formula; space group; theory; width of the energy range where the principal components of Re ε differ in sign [eV]; absorptive part ε2 of the interband dielectric function averaged from 800 to 2500 nm
orthorhombic YScIr₂; Cmmm; r²SCAN; 0.00; 53
orthorhombic Mg₆NiRh₅; Immm; r²SCAN; 0.00; 17